Crystal & Symmetry & Method & Remark & Result \\
\hline
Ti2Pt2GaSb & I-42d & r2SCAN+SOC & The undoped crystal's own electrons and holes change the coefficient by 10 μV/K or more up to 10¹⁸ per cm³ at 600 K and up to 10¹⁹ at 900 K, and the second set's often at heavier doping and lower temperature too. Those values hang on the gap, and on giving electrons and holes the same relaxation time. HSE06 gives these bands a gap of 1.34 eV & intrinsic carrier concentration at 600 K 9.1e+16 cm^-3; intrinsic carrier concentration at 900 K 3.1e+18 cm^-3 \\
ordered Mg$_{0.25}$Cd$_{0.5}$Zn$_{0.25}$Se & I$\bar{4}$ & r2SCAN+SOC & - & intrinsic carrier concentration at 900 K 9.5e+14 cm^-3 \\
CdAsP & I2$_1$2$_1$2$_1$ & r2SCAN+SOC & The undoped crystal's own electrons and holes change the coefficient by 10 μV/K or more up to 10¹⁸ per cm³ at 900 K, and the second set's often at heavier doping and lower temperature too. Those values hang on the gap, and on giving electrons and holes the same relaxation time. r2SCAN usually makes a gap too narrow. HSE06 gives these bands a gap of 1.16 eV & intrinsic carrier concentration at 600 K 1.3e+16 cm^-3; intrinsic carrier concentration at 900 K 3.8e+17 cm^-3 \\
BiCuW$_2$O$_8$ & P$\bar{1}$ & HSE06+SOC & - & intrinsic carrier concentration at 900 K 7.4e+15 cm^-3 \\
half-Heusler HfIrBi & - & HSE06+SOC & - & intrinsic carrier concentration at 300 K 1.1e+18 cm^-3; intrinsic carrier concentration at 600 K 4.9e+18 cm^-3; intrinsic carrier concentration at 900 K 1.2e+19 cm^-3 \\
Pd5InAs & P4/mmm & r2SCAN+SOC & The undoped crystal's own electrons and holes change the coefficient by 10 μV/K or more up to 10²⁰ per cm³ at 300 K, up to 10²¹ at 600 K and up to 10²¹ at 900 K, and the second set's often at heavier doping and lower temperature too. Those values, of which some even have their sign reversed, hang on the overlap, and on giving electrons and holes the same relaxation time. r2SCAN can close a real gap & intrinsic carrier concentration at 300 K 1.7e+21 cm^-3; intrinsic carrier concentration at 600 K 1.8e+21 cm^-3; intrinsic carrier concentration at 900 K 1.9e+21 cm^-3 \\
CuGa$_5$S$_8$ & P$\bar{4}$2m & r2SCAN+SOC & - & intrinsic carrier concentration at 900 K 2.4e+16 cm^-3 \\
DyAsS & Pnma & r2SCAN+SOC & The undoped crystal's own electrons and holes change the coefficient by 10 μV/K or more up to 10¹⁹ per cm³ at 300 K, up to 10¹⁹ at 600 K and up to 10²⁰ at 900 K, and the second set's often at heavier doping and lower temperature too. Those values, of which some even have their sign reversed, hang on the gap, and on giving electrons and holes the same relaxation time. r2SCAN usually makes a gap too narrow. In the DFT code and without spin-orbit coupling, HSE06 gives these bands a gap of 0.03 eV & intrinsic carrier concentration at 300 K 3.2e+18 cm^-3; intrinsic carrier concentration at 600 K 1.5e+19 cm^-3; intrinsic carrier concentration at 900 K 3.2e+19 cm^-3 \\
LaMoN3 & R3c & HSE06+SOC & - & intrinsic carrier concentration at 900 K 3e+15 cm^-3 \\
Ag$_5$(PO$_4$)F$_2$ & Amm2 & HSE06+SOC & - & intrinsic carrier concentration at 900 K 1.6e+16 cm^-3 \\
LuB$_2$C$_2$ & P4/mbm & HSE06+SOC & - & intrinsic carrier concentration at 300 K 3.8e+21 cm^-3; intrinsic carrier concentration at 600 K 3.8e+21 cm^-3; intrinsic carrier concentration at 900 K 3.9e+21 cm^-3 \\
HgGeSe & P3m1 & r2SCAN+SOC & The undoped crystal's own electrons and holes change the coefficient by 10 μV/K or more up to 10¹⁹ per cm³ at 300 K, up to 10²⁰ at 600 K and up to 10²⁰ at 900 K, and the second set's often at heavier doping and lower temperature too. Those values, of which some even have their sign reversed, hang on the gap, and on giving electrons and holes the same relaxation time. r2SCAN usually makes a gap too narrow. HSE06 gives these bands a gap of 0.20 eV & intrinsic carrier concentration at 300 K 2.2e+18 cm^-3; intrinsic carrier concentration at 600 K 1.5e+19 cm^-3; intrinsic carrier concentration at 900 K 3.9e+19 cm^-3 \\
ThPtSn & F$\bar{4}$3m & HSE06+SOC & - & intrinsic carrier concentration at 600 K 1.4e+16 cm^-3; intrinsic carrier concentration at 900 K 6.6e+17 cm^-3 \\
Sn3TeSeS & P21/m & r2SCAN+SOC & The undoped crystal's own electrons and holes change the coefficient by 10 μV/K or more up to 10¹⁹ per cm³ at 600 K and up to 10¹⁹ at 900 K, and the second set's often at heavier doping and lower temperature too. Those values, of which some even have their sign reversed, hang on the gap, and on giving electrons and holes the same relaxation time. r2SCAN usually makes a gap too narrow. HSE06 gives these bands a gap of 0.54 eV & intrinsic carrier concentration at 300 K 6.9e+15 cm^-3; intrinsic carrier concentration at 600 K 8.4e+17 cm^-3; intrinsic carrier concentration at 900 K 5.8e+18 cm^-3 \\
Cd4ZnO5 & R3m & r2SCAN+SOC & The undoped crystal's own electrons and holes change the coefficient by 10 μV/K or more up to 10¹⁹ per cm³ at 300 K, up to 10²⁰ at 600 K and up to 10²⁰ at 900 K, and the second set's often at heavier doping and lower temperature too. Those values, of which some even have their sign reversed, hang on the gap, and on giving electrons and holes the same relaxation time. r2SCAN usually makes a gap too narrow. HSE06 gives these bands a gap of 1.08 eV & intrinsic carrier concentration at 300 K 5.4e+17 cm^-3; intrinsic carrier concentration at 600 K 5.3e+18 cm^-3; intrinsic carrier concentration at 900 K 1.7e+19 cm^-3 \\
ordered GeTe$_{0.5}$Se$_{0.5}$ & Pm & HSE06+SOC & - & intrinsic carrier concentration at 300 K 2.1e+17 cm^-3; intrinsic carrier concentration at 600 K 2.6e+18 cm^-3; intrinsic carrier concentration at 900 K 1.1e+19 cm^-3 \\
BiScO$_4$ & Cmmm & r2SCAN+SOC & The undoped crystal's own electrons and holes change the coefficient by 10 μV/K or more up to 10¹⁹ per cm³ at 900 K, and the second set's often at heavier doping and lower temperature too. Those values, of which some even have their sign reversed, hang on the gap, and on giving electrons and holes the same relaxation time. r2SCAN usually makes a gap too narrow. HSE06 gives these bands a gap of 1.80 eV & intrinsic carrier concentration at 600 K 2.2e+16 cm^-3; intrinsic carrier concentration at 900 K 5.6e+17 cm^-3 \\
Sb2Te2Se & R3m & r2SCAN+SOC & The undoped crystal's own electrons and holes change the coefficient by 10 μV/K or more up to 10¹⁸ per cm³ at 300 K, up to 10¹⁹ at 600 K and up to 10²⁰ at 900 K, and the second set's often at heavier doping and lower temperature too. Those values hang on the gap, and on giving electrons and holes the same relaxation time. r2SCAN usually makes a gap too narrow. HSE06 gives these bands a gap of 0.28 eV & intrinsic carrier concentration at 300 K 1.3e+17 cm^-3; intrinsic carrier concentration at 600 K 3.3e+18 cm^-3; intrinsic carrier concentration at 900 K 1.7e+19 cm^-3 \\
BaLaCuSe3 & Cmcm & HSE06+SOC & - & intrinsic carrier concentration at 900 K 6.7e+14 cm^-3 \\
LaCuSn & P6$_3$/mmc & r2SCAN+SOC & The undoped crystal's own electrons and holes change the coefficient by 10 μV/K or more up to 10²⁰ per cm³ at 300 K, up to 10²¹ at 600 K and up to 10²¹ at 900 K, and the second set's often at heavier doping and lower temperature too. Those values, of which some even have their sign reversed, hang on the overlap, and on giving electrons and holes the same relaxation time. r2SCAN can close a real gap. HSE06 gives these bands no gap & intrinsic carrier concentration at 300 K 4.5e+20 cm^-3; intrinsic carrier concentration at 600 K 5.1e+20 cm^-3; intrinsic carrier concentration at 900 K 6.3e+20 cm^-3 \\
ordered GeSe$_{0.25}$S$_{0.75}$ & P$\bar{1}$ & r2SCAN+SOC & The undoped crystal's own electrons and holes change the coefficient by 10 μV/K or more up to 10¹⁸ per cm³ at 900 K, and the second set's often at heavier doping and lower temperature too. Those values hang on the gap, and on giving electrons and holes the same relaxation time. r2SCAN usually makes a gap too narrow. HSE06 gives these bands a gap of 1.60 eV & intrinsic carrier concentration at 600 K 5.4e+14 cm^-3; intrinsic carrier concentration at 900 K 7e+16 cm^-3 \\
MgZn$_2$As$_2$ & P$\bar{3}$m1 & r2SCAN+SOC & The undoped crystal's own electrons and holes change the coefficient by 10 μV/K or more up to 10¹⁹ per cm³ at 600 K and up to 10²⁰ at 900 K, and the second set's often at heavier doping and lower temperature too. Those values, of which some even have their sign reversed, hang on the gap, and on giving electrons and holes the same relaxation time. r2SCAN usually makes a gap too narrow. HSE06 gives these bands a gap of 0.58 eV & intrinsic carrier concentration at 300 K 6.3e+15 cm^-3; intrinsic carrier concentration at 600 K 1e+18 cm^-3; intrinsic carrier concentration at 900 K 7.3e+18 cm^-3 \\
Ti$_2$NiRuSb$_2$ & I$\bar{4}$2d & HSE06+SOC & - & intrinsic carrier concentration at 600 K 8.6e+16 cm^-3; intrinsic carrier concentration at 900 K 2.2e+18 cm^-3 \\
Pd$_2$OF$_2$ & I4$_1$/amd & r2SCAN+SOC & The undoped crystal's own electrons and holes change the coefficient by 10 μV/K or more up to 10¹⁹ per cm³ at 900 K, and the second set's often at heavier doping and lower temperature too. Those values, of which some even have their sign reversed, hang on the gap, and on giving electrons and holes the same relaxation time. r2SCAN usually makes a gap too narrow. HSE06 gives these bands a gap of 2.87 eV; The holes are so heavy that they may hop rather than move in bands, which the calculation assumes & intrinsic carrier concentration at 600 K 1.7e+16 cm^-3; intrinsic carrier concentration at 900 K 1.3e+18 cm^-3 \\
BaAg$_2$GeSe$_2$S$_2$ & C2 & HSE06+SOC & - & intrinsic carrier concentration at 600 K 7.3e+13 cm^-3; intrinsic carrier concentration at 900 K 1e+16 cm^-3 \\
1T-titanium disulfide & - & r2SCAN+SOC & The undoped crystal's own electrons and holes change the coefficient by 10 μV/K or more up to 10¹⁹ per cm³ at 300 K, up to 10²⁰ at 600 K and up to 10²⁰ at 900 K, and the second set's often at heavier doping and lower temperature too. Those values hang on the gap, and on giving electrons and holes the same relaxation time. r2SCAN usually makes a gap too narrow. HSE06 gives these bands a gap of 0.57 eV & intrinsic carrier concentration at 300 K 2.9e+18 cm^-3; intrinsic carrier concentration at 600 K 3.2e+19 cm^-3; intrinsic carrier concentration at 900 K 1e+20 cm^-3 \\
arsenic selenide (As$_2$Se$_3$) & C2/m & HSE06+SOC & - & intrinsic carrier concentration at 600 K 5e+15 cm^-3; intrinsic carrier concentration at 900 K 2.8e+17 cm^-3 \\
Tl2PdSe2 & Pbam & r2SCAN+SOC & The undoped crystal's own electrons and holes change the coefficient by 10 μV/K or more up to 10²⁰ per cm³ at 300 K, up to 10²⁰ at 600 K and up to 10²¹ at 900 K, and the second set's often at heavier doping and lower temperature too. Those values, of which some even have their sign reversed, hang on the overlap, and on giving electrons and holes the same relaxation time. r2SCAN can close a real gap. HSE06 gives these bands a gap of 0.11 eV & intrinsic carrier concentration at 300 K 1.2e+20 cm^-3; intrinsic carrier concentration at 600 K 1.8e+20 cm^-3; intrinsic carrier concentration at 900 K 2.8e+20 cm^-3 \\
Ag2VO2(AsO4) & P-1 & r2SCAN+SOC & The undoped crystal's own electrons and holes change the coefficient by 10 μV/K or more up to 10¹⁸ per cm³ at 900 K, and the second set's often at heavier doping and lower temperature too. Those values hang on the gap, and on giving electrons and holes the same relaxation time. r2SCAN usually makes a gap too narrow. HSE06 gives these bands a gap of 2.88 eV; The holes are so heavy that they may hop rather than move in bands, which the calculation assumes & intrinsic carrier concentration at 900 K 4.6e+16 cm^-3 \\
CuGa2AsTe2 & I-4m2 & r2SCAN+SOC & The undoped crystal's own electrons and holes change the coefficient by 10 μV/K or more up to 10¹⁹ per cm³ at 600 K and up to 10¹⁹ at 900 K, and the second set's often at heavier doping and lower temperature too. Those values, of which some even have their sign reversed, hang on the gap, and on giving electrons and holes the same relaxation time. r2SCAN usually makes a gap too narrow. HSE06 gives these bands a gap of 0.77 eV & intrinsic carrier concentration at 300 K 5.2e+15 cm^-3; intrinsic carrier concentration at 600 K 5.4e+17 cm^-3; intrinsic carrier concentration at 900 K 4.5e+18 cm^-3 \\
MgHg3Te4 & I-42m & HSE06+SOC & - & intrinsic carrier concentration at 300 K 7.1e+13 cm^-3; intrinsic carrier concentration at 600 K 4.1e+16 cm^-3; intrinsic carrier concentration at 900 K 4.6e+17 cm^-3 \\
α-RhBi$_2$ & - & HSE06+SOC & - & intrinsic carrier concentration at 300 K 5.8e+19 cm^-3; intrinsic carrier concentration at 600 K 1.3e+20 cm^-3; intrinsic carrier concentration at 900 K 2.5e+20 cm^-3 \\